Calculated properties

When a Sb substitutional on Ge (Sb_{Ge}) in GeSi5 in #164 (on 1 of 6 sublattice sites) is calculated with PBE, the substitution energy E_sub is 1.09 eV.